Computed values

| Crystal | System | Method | Remark | Bond length Se-Si [Å] | Bond length Se-Sb [Å] | Height above the adsorbate-free surface's top heavy atom [Å] |
|---|---|---|---|---|---|---|
| hydroxylated α-cristobalite SiO₂(101) (single silanols, 4.9 OH/nm²) | Se atom (in C5H14OSbSeSi; bonded to Si and Sb) of the adsorbed product of the step O-Sb(OEt)2* + Se(SiMe3)2 → O-Sb(OEt)(Se(SiMe3))* + SiMe3(OEt) (earlier: Sb(OEt)3 binds at O-H and loses OEt as EtOH), coverage 0.61 per nm² | r2SCAN+rVV10 | the product may have lower forms | 2.31 | 2.54 | 2.6 |